First-principles data

With DFT-PBEsol, we obtain for a (11-20)-oriented surface of Si2CGe (P3m1) (film thickness 6.9 Å) (remark: doubtful: it includes the strain energy of another functional's geometry) a surface energy σ of 0.5 J m-2.
With DFT-PBEsol, we obtain for a (110)-oriented surface of V2MnCo (P4/mmm) (film thickness 4.0 Å) a magnetic moment of 0.0 μB per atom.
Calculations on the (100) surface of HfNi2Si2 (I4/mmm) (7.4 Å film) with DFT-PBEsol yield a surface energy σ of 2.5 J m-2.
Calculations on Zr replacing Nb in NbNiSi (F-43m) (substituted fraction x = 1/8) with DFT-PBE yield an a of 5.688 Å, an average distance from the impurity site to the 4 nearest atoms of 2.506 Å and a volumetric strain based on volume per atom of 0.943 %.
With DFT-r2SCAN, we obtain for a neutral Pd vacancy in PdZn3 (P-6m2) (36-atom cell) an average nearest-neighbor outward relaxation at the defect site of -0.063 Å and a maximum displacement of a host atom from its unrelaxed position of 0.092 Å.
With rVV10, we obtain for a neutral vacancy on the Ni sublattice in NiGaS2Br2 (Pmm2) (24-atom host supercell, chemical potentials taken from the elemental phases) a formation energy E_f of 2.2 eV.
Calculations on Sn substituting for Al in MgAl (R-3m) (1 in 16) with optB88-vdW (remark: doubtful: it includes the strain energy of another functional's geometry) yield a substitutional energy of -0.1 eV.
With vdW-DF-cx, we obtain for a thin film exposing the (100) face of ordered W0.5Mo0.5Si2 (~9 Å slab cut parallel to {110} of the tetragonal parent structure, with Ta occupying the outermost Mo sites) a computed energy gap of 0.0 eV.